[r2SCAN+D3(BJ)] La₅Si₃ (space group #140), strained +3.6% in shear between [100] and [001]: calculated E_gap = 0.00 eV; vs measured: unstrained La5Si3 (I4/mcm): band gap 0 eV (a metal, no gap)
[r²SCAN] MgPd₂Sr₂ (space group #15): calculated E_gap = 0.00 eV
[PBE] FeCoPtNi (space group Pmmm), at 3 GPa: cell parameter a = 3.620 angstrom, unit-cell parameter b = 3.637 angstrom, unit-cell parameter c = 3.725 angstrom, ρ = 12.48 g/cm^3, average nearest-neighbor distance = 2.566 angstrom, d_min(Co–first shell) = 2.566 angstrom
[PET-OMat-S (machine-learned potential)] Cd₃Zn₂S₄Te (space group #119): C44 = 23.93 GPa, polycrystalline Poisson's ratio ν (Hill average) = 0.338, longitudinal wave speed cL in a polycrystal = 4.085 km s⁻¹, transverse wave speed cT in a polycrystalline solid = 2.021 km s⁻¹, elastic Debye temperature θD = 229.9 K
[PBE] TiZrGe₂ (space group #166), -1.6% uniaxial strain parallel to [0001] (remark: doubtful): mean Fermi speed = 3.985 10⁵ m/s
[r²SCAN] CuZn₄MgO₆ (space group #156), in the MgZn₄CdO₆ lattice: calculated E_gap = 0.00 eV
[PET-OMAD-S (machine-learned potential)] InGaAs2 (space group P3m1): V/N = 25.5 Å³ per atom
[LDA] Ge₄SeS₃ (space group #6): electron effective mass m* = 0.25 mₑ
[SevenNet-0 (machine-learned potential)] Zr₂GaTlO₆ (space group #38) (remark: without LO-TO splitting): highest-frequency Γ mode without LO–TO splitting = 840 cm-1
[PBE0@PBE] A-type yttrium oxide, biaxially strained by +3% in the (11-20) plane, cell otherwise fixed: calculated direct band gap = 6.628 eV; vs measured: unstrained Y2O3 (cubic, Ia-3): band gap 5.6 eV
[PBE] lanthanum lutetium oxide (space group #156), strained +2.25% in shear between [0001] and [1-100]: lowest q = 0 optical phonon frequency ν_opt (minus sign if imaginary) = 92.44 cm-1, mean high-frequency relative permittivity = 4.500
[HSE06] tetragonal perovskite strontium zirconate: calculated direct band gap = 5.228 eV
[PBE+D3(BJ)] TaNbS₄ (space group #10), under 1 GPa pressure: cell parameter a = 5.683 angstrom, unit-cell parameter b = 3.311 angstrom, unit-cell parameter c = 5.736 angstrom, ρ = 6.187 g/cm^3, average nearest-neighbor distance = 2.459 angstrom, mean Ta-site bond distance (CN = 6) = 2.458 angstrom
[r²SCAN] silver bromide (space group #216) (remark: doubtful): transverse wave speed cT in a polycrystalline solid = 0.684 km s⁻¹, elastic Debye temperature θD = 74.44 K; vs measured: AgBr (Fm-3m): Debye temperature 144 K (298 K, calorimetric, room temperature fit)
[LDA] α-MgCl2 (space group R-3m): Voigt–Reuss–Hill shear modulus = 15.45 GPa, Young's modulus E in the Hill approximation = 39.37 GPa, C11 = 75.80 GPa, C12 = 20.59 GPa, C13 = 13.85 GPa
[PBE] PbCs₂O₃ (space group #36), +2% uniaxial strain parallel to [001]: V/N = 23.9 Å³ per atom
[SevenNet-l3i5 (machine-learned potential)] MnFeB₈ (space group #10) (remark: without LO-TO splitting): highest-frequency Γ mode without LO–TO splitting = 924 cm-1
[PBEsol] W2S3Se, sheet, +1% uniaxial strain in its plane, at right angles to a shortest lattice vector, other dimensions held (remark: doubtful): ionisation energy = 5.39 eV
[PET-MAD-S 1.6 (machine-learned potential)] BiInAg₆ (space group #25): K0 = 74 GPa
[PBEsol] HfCoNiSi2 (space group I-4m2), +1% uniaxial strain along [110], other dimensions held: average nearest-neighbor distance = 2.361 angstrom, d_min(Hf–first shell) = 2.851 angstrom, longest Hf bond length in the first coordination shell = 3.038 angstrom
[LDA] ReTiSe₄ (space group #187): density of states N(E) averaged over approximately EF ± 0.2 eV = 0.760 states/eV per atom, maximum local spin moment = 0.001 μB
[PBE] germanium nitride (space group #159) (remark: doubtful): orientationally averaged effective hole mass (harmonic average) = 1.401 mₑ
[PBE] SnSrSe₂ (space group #166): V/N = 30.0 Å³ per atom
[PET-OMAD-S (machine-learned potential)] NbGaCs₄Br₁₂ (space group #166), -0.5% uniaxial strain parallel to [1-100]: strain-induced change in total energy = 0.044 meV atom⁻¹, tension-positive uniaxial stress = -0.087 GPa
[PBEsol] Ta₃CN₂ (space group #38): V/N = 10.9 Å³ per atom
[SevenNet-l3i5+D3(BJ) (machine-learned potential)] FeBiLaScO₆ (space group #146): C44 = 60.29 GPa, polycrystalline Poisson's ratio ν (Hill average) = 0.176, longitudinal wave speed cL in a polycrystal = 4.665 km s⁻¹, transverse wave speed cT in a polycrystalline solid = 2.926 km s⁻¹, elastic Debye temperature θD = 409.1 K
[PBE] orthorhombic palladium monogermanide, strained +2.4% in shear between [100] and [001]: density of states N(E) averaged over approximately EF ± 0.2 eV = 0.264 states/eV per atom, strain-induced change in total energy = 2.309 meV atom⁻¹, tangential stress = 1.829 GPa
[LDA] InBN₂ (space group #146): formation energy per atom = -0.52 eV/atom
[PBE] FeAgC₂O₆ (space group #148) (remark: not the ground state): formation energy per atom = -1.14 eV/atom
[PBE] CuIr (space group #123): lowest q = 0 optical phonon frequency ν_opt (minus sign if imaginary) = 159.1 cm-1
[PBE] Al₇PAs₆ (space group #44), -0.5% equibiaxial strain in (001): longest As bond length in the first coordination shell = 2.482 angstrom, lattice strain perpendicular to the (001) planes = 0.473 %
[MACE-MPA-0 (machine-learned potential)] MoTiCN (space group #160): V/N = 9.9 Å³ per atom